Simulation summary

crystal, symmetry, theory, remark, formation energy from the elements [eV atom⁻¹]
NaYRuH6, F-43m, DFT (LDA), doubtful: it includes the strain energy of another functional's geometry, -0.66
V2TiO4, Imma, optPBE-vdW, doubtful: it includes the strain energy of another functional's geometry, -2.56
CaSrCl4, Cmmm, DFT (LDA), -, -2.62
Ag2NaLiI4, I-42m, DFT (LDA), doubtful: it includes the strain energy of another functional's geometry, -0.91